First-principles data

Task: estimate the r2SCAN result for Cs2PoCl2Br4 in I4/mmm.
Answer: electron band mass 0.53 m_e

Task: estimate the r2SCAN result for Zn2ZrSn3O10 in Cm.
Answer: electron band mass 0.33 m_e

Task: estimate the HSE06+D3 result for ordered Sn0.5Si0.25Ge0.25SSe in P1.
Answer: electron band mass 0.49 m_e

Task: estimate the MS0 result for Sr2CdPAs in Cmc2_1.
Answer: electron band mass 0.17 m_e

Task: estimate the AM05 result for ScInS2 in P6_3/mmc.
Answer: electron band mass 0.40 m_e

Q: What does HISS+SOC give for YSc2H3I6 in Cm (remark: doubtful)?
A: The electron band mass is 0.99 m_e.

Task: estimate the r2SCAN result for LuBiO4 in I4_1/a.
Answer: electron band mass 0.30 m_e

Q: What does PBEsol give for ordered Mg0.5Zn0.25Cd0.25S in Cm?
A: The electron band mass is 0.20 m_e.

Task: estimate the r2SCAN+D3(BJ) result for a 2D sheet of LiScI4 in C2/m (1 layer) (remark: doubtful).
Answer: electron band mass 0.85 m_e

Q: What does r2SCAN give for MgHgZn2TeSe3 in Cm?
A: The electron band mass is 0.13 m_e.

Task: estimate the BEEF-vdW result for ordered Cs2PbCl2I1.5Br0.5 in Amm2.
Answer: electron band mass 0.38 m_e

Q: What does HISS give for a 2D sheet of MgVI4 in P2/m (2 layers)?
A: The electron band mass is 0.33 m_e.

Task: estimate the PBEsol result for ordered K0.75Na0.25HS in P1.
Answer: electron band mass 0.48 m_e

Q: What does LDA give for ScBi2SbSe6 in Cm?
A: The electron band mass is 0.28 m_e.

Q: What does PBEsol give for RbHgBr3 in C2/m?
A: The electron band mass is 0.37 m_e.

Task: estimate the rev-vdW-DF2 result for a 2D sheet of BiSb3SeTe5 in Cm (1 layer).
Answer: electron band mass 0.10 m_e

Q: What does r2SCAN give for BaSr2Si3O9 in R3m?
A: The electron band mass is 0.44 m_e.

Task: estimate the rVV10 result for Bi2S2Se in R-3m.
Answer: electron band mass 0.16 m_e

Task: estimate the mBJ result for LiBaSr3Bi3O12 in R-3m.
Answer: electron band mass 0.46 m_e

Q: What does PBEsol+D3 give for ordered AgGaSe0.75S1.25 in P1?
A: The electron band mass is 0.10 m_e.

Task: estimate the PBEsol+D3(BJ) result for a 2D sheet of SbSeCl in P2_1/m (1 layer).
Answer: electron band mass 0.27 m_e

Q: What does r2SCAN give for SnPbGe10S2Se10 in Cm?
A: The electron band mass is 0.17 m_e.

Q: What does LDA give for ordered MoS0.5Te1.25Se0.25 in Pm?
A: The electron band mass is 0.58 m_e.

Task: estimate the TASK result for Na2LaSbTe2S2 in P2/m (remark: doubtful).
Answer: electron band mass 0.30 m_e

Task: estimate the GLLB-SC result for Pb2CN2BrCl in Cm.
Answer: electron band mass 0.72 m_e

Q: What does rVV10 give for a sheet of TiGeTe4 in Cmc21 (1 layer)?
A: The electron band mass is 0.47 m_e.

Task: estimate the SCAN result for Sr5Bi2O2 in P4/mmm.
Answer: electron band mass 0.18 m_e

Q: What does vdW-DF3-opt2 give for Ba2SrS3 in Immm (remark: doubtful)?
A: The electron band mass is 0.42 m_e.

Q: What does r2SCAN give for Cu2CdSiTe4 in Fmm2 (remark: doubtful)?
A: The electron band mass is 0.13 m_e.

Q: What does r2SCAN give for Ga2Al2B2As5P in C2 (remark: doubtful)?
A: The electron band mass is 0.34 m_e.

Task: estimate the N12 result for ordered Cs0.5Rb0.5LaO2 in P-6m2.
Answer: electron band mass 0.68 m_e

Task: estimate the TASK result for MgNbRuAl in F-43m.
Answer: electron band mass 0.30 m_e